Computed values

Formula, Symmetry, Case, Theory, Remark, Result
TaRuCo₂, No. 139, (001)-plane biaxial strain: -0.8%, PET-OMat-S (machine-learned potential), -, energy difference ΔE with respect to the unstrained lattice 2.114 meV atom⁻¹; half-trace of the in-plane stress tensor (compression negative) -3.286 GPa
C₁₂H₁₀Cl₂ZnN₂O₄, No. 2, uniaxially strained by +1.5% along [100], r2SCAN+D3(BJ), -, "energy difference ΔE with respect to the unstrained lattice 0.235 meV atom⁻¹; σ (uniaxial, tension positive) 0.400 GPa"
TiCo₂Al₂, No. 160, uniaxially strained by -3% along [0001], EAM (force field), doubtful: it relaxed to a cell whose proportions differ from the given one's by over 8%, "energy difference ΔE with respect to the unstrained lattice 6.359 meV atom⁻¹; σ (uniaxial, tension positive) -4.639 GPa"
Hg₂PoTe, No. 123, uniaxially strained by +3% along [110], DFT (LDA), doubtful, energy difference ΔE with respect to the unstrained lattice 8.806 meV atom⁻¹
ordered BaCuP₀.₅As₀.₅, No. 187, "biaxially strained by +3% in the (101̄0) plane, cell otherwise fixed", DFT (r2SCAN), doubtful, energy difference ΔE with respect to the unstrained lattice 17.35 meV atom⁻¹
In₄Ga₂N₃As₃, No. 156, (0001)-plane biaxial strain: +0.75%, PET-OMat-S (machine-learned potential), -, energy difference ΔE with respect to the unstrained lattice 0.766 meV atom⁻¹; half-trace of the in-plane stress tensor (compression negative) 0.790 GPa
PdAgCuO₄, No. 74, (001)-plane biaxial strain: -0.5%, MACE-MPA-0 (machine-learned potential), -, energy difference ΔE with respect to the unstrained lattice 0.187 meV atom⁻¹; half-trace of the in-plane stress tensor (compression negative) -0.484 GPa
SrN, C2/m, +2.25% shear strain between [100] and [010], CHGNet 0.3.0 (machine-learned potential), -, energy difference ΔE with respect to the unstrained lattice 0.148 meV atom⁻¹; shear stress σs 0.049 GPa
Ba2Rh2Zn, R-3m, "+1.6% biaxial strain in the (10-10) plane, other dimensions held", PET-OMat-S (machine-learned potential), -, energy difference ΔE with respect to the unstrained lattice 1.810 meV atom⁻¹; half-trace of the in-plane stress tensor (compression negative) 0.462 GPa
Mo₃S₄, No. 148, uniaxially strained by -2.25% along [11̄00], CHGNet 0.3.0 (machine-learned potential), -, "energy difference ΔE with respect to the unstrained lattice 0.766 meV atom⁻¹; σ (uniaxial, tension positive) -0.488 GPa"
PtZr3S6Se2, R-3m, +0.8% uniaxial strain along [0001], DFT-PBEsol, -, "energy difference ΔE with respect to the unstrained lattice 0.267 meV atom⁻¹; σ (uniaxial, tension positive) 0.538 GPa"
Cd3Hg2Se2Te3, Cm, "+1.6% biaxial strain in the (001) plane, other dimensions held", MACE-MPA-0 (machine-learned potential), -, energy difference ΔE with respect to the unstrained lattice 4.578 meV atom⁻¹; half-trace of the in-plane stress tensor (compression negative) 1.291 GPa
brookite TiO₂, -, uniaxially strained by +1.5% along [100], PET-MAD-S 1.6+D3(BJ) (machine-learned potential), -, "energy difference ΔE with respect to the unstrained lattice 1.397 meV atom⁻¹; σ (uniaxial, tension positive) 2.837 GPa"
BaSrAl4Ge4, Cmmm, +1.5% shear strain between [100] and [001], DFT-PBEsol, doubtful, energy difference ΔE with respect to the unstrained lattice 0.150 meV atom⁻¹
UNi4Al, F-43m, +3% biaxial strain in the (001) plane, DFT (r2SCAN), -, energy difference ΔE with respect to the unstrained lattice 14.82 meV atom⁻¹; half-trace of the in-plane stress tensor (compression negative) 5.707 GPa
Sr2TaNO3, Immm, +1.5% biaxial strain in the (001) plane, N12, -, energy difference ΔE with respect to the unstrained lattice 5.781 meV atom⁻¹; half-trace of the in-plane stress tensor (compression negative) 4.455 GPa
ordered In₀.₈Ga₀.₂As₀.₂Sb₀.₈, No. 44, "biaxially strained by +1.6% in the (001) plane, cell otherwise fixed", DFT-PBEsol, doubtful, energy difference ΔE with respect to the unstrained lattice 4.930 meV atom⁻¹
CeCoSi, No. 129, uniaxially strained by +1.5% along [001], CHGNet 0.3.0 (machine-learned potential), -, "energy difference ΔE with respect to the unstrained lattice 0.535 meV atom⁻¹; σ (uniaxial, tension positive) 0.606 GPa"
Al₇PSb₆, No. 119, uniaxially strained by +1.5% along [100], DFT (r2SCAN), -, "energy difference ΔE with respect to the unstrained lattice 1.767 meV atom⁻¹; σ (uniaxial, tension positive) 1.325 GPa"
D019 WCo3, P63/mmc, "+2.4% biaxial strain in the (0001) plane, other dimensions held", EAM (force field), -, energy difference ΔE with respect to the unstrained lattice 19.24 meV atom⁻¹; half-trace of the in-plane stress tensor (compression negative) 9.908 GPa
Sn3Si3N8, C2, +0.5% uniaxial strain along [001], DFT (r2SCAN), -, "energy difference ΔE with respect to the unstrained lattice 0.127 meV atom⁻¹; σ (uniaxial, tension positive) 0.783 GPa"
RaAs2O6, P-31m, +1.6% uniaxial strain along [1-100], SOGGA, -, "energy difference ΔE with respect to the unstrained lattice 1.810 meV atom⁻¹; σ (uniaxial, tension positive) 2.765 GPa"
ZrMo₂SiC₄, No. 156, "biaxially strained by +1% in the (112̄0) plane, cell otherwise fixed", PET-OMAD-S (machine-learned potential), -, energy difference ΔE with respect to the unstrained lattice 3.174 meV atom⁻¹; half-trace of the in-plane stress tensor (compression negative) 3.952 GPa
Te2PtS6, C2/m, +0.75% uniaxial strain along [010], rev-vdW-DF2, -, "energy difference ΔE with respect to the unstrained lattice 0.381 meV atom⁻¹; σ (uniaxial, tension positive) 0.727 GPa"